When cinnabar mercury telluride (at 3 GPa) is calculated with PW91, the lowest optical phonon frequency at Γ (imaginary shown as negative) is 34.70 1/cm.